Simulation summary

According to DFT (r2SCAN), V₃B₄ (Immm) (uniaxial strain ∥ [001]: +1.5%) has a density of states N(E) averaged over approximately EF ± 0.2 eV of 0.390 states/eV per atom, a strain energy of 3.630 meV per atom and a uniaxial stress (+ tensile, − compressive) of 9.078 GPa. At the r²SCAN-L level, Hf₂Ti₂BiSb (I4mm) shows a density of states N(E) averaged over approximately EF ± 0.2 eV of 0.646 states/eV per atom. At the DFT (r2SCAN) level, Zr₆Mo (R-3) shows a density of states N(E) averaged over approximately EF ± 0.2 eV of 1.185 states/eV per atom. At the DFT (LDA) level, D019 WIr₃ (+1.6% (11-20) biaxial strain) shows a density of states N(E) averaged over approximately EF ± 0.2 eV of 0.564 states/eV per atom. According to MS-B86bl, VNi (R-3m) has a density of states N(E) averaged over approximately EF ± 0.2 eV of 1.037 states/eV per atom and a mean Fermi velocity ⟨vF⟩ of 3.647 10⁵ m/s. At the rev-vdW-DF2 level, NbTa₂Pt₂Al₄ (C222) (at p = 4 GPa) shows a density of states N(E) averaged over approximately EF ± 0.2 eV of 0.809 states/eV per atom. At the rVV10 level, ZnCu₇ (Fm-3m) shows a density of states N(E) averaged over approximately EF ± 0.2 eV of 0.319 states/eV per atom. At the OFR2 level, Pd₅Sn (C2/m) shows a density of states N(E) averaged over approximately EF ± 0.2 eV of 0.603 states/eV per atom. According to TM, Ti2NbWC3 (Cm) has a density of states N(E) averaged over approximately EF ± 0.2 eV of 0.386 states/eV per atom. According to r²SCAN+rVV10, RhN₂ (Pnnm) has a density of states N(E) averaged over approximately EF ± 0.2 eV of 0.528 states/eV per atom. According to DFT (r2SCAN), BaAuZn₂Pb (I4mm) (keeping the BaAuZn₂Ge lattice) has a density of states N(E) averaged over approximately EF ± 0.2 eV of 0.344 states/eV per atom, a G_VRH of 28.96 GPa, a Young's modulus E in the Hill approximation of 79.16 GPa, a C11 of 154.9 GPa, a C12 of 53.89 GPa and a C13 of 86.20 GPa. According to DFT-PBEsol, Fe₂Se₃ (R-3) (keeping the Fe₂S₃ lattice) has a density of states N(E) averaged over approximately EF ± 0.2 eV of 0.977 states/eV per atom. According to r²SCAN+rVV10, Ta₇Mo (I4/mmm) has a density of states N(E) averaged over approximately EF ± 0.2 eV of 1.150 states/eV per atom. According to DFT (r2SCAN), InVF₆ (Fm-3m) (keeping the LuVF₆ lattice) (remark: doubtful: the average over energy may be far from the value at the Fermi level itself, and can even change the other way) has a density of states N(E) averaged over approximately EF ± 0.2 eV of 1.017 states/eV per atom. At the MS0 level, Zr₃AlN (Cmcm) (uniaxial strain ∥ [001]: +1.5%) shows a density of states N(E) averaged over approximately EF ± 0.2 eV of 0.528 states/eV per atom. According to vdW-DF, W₂Ru (P-3m1) has a density of states N(E) averaged over approximately EF ± 0.2 eV of 1.080 states/eV per atom.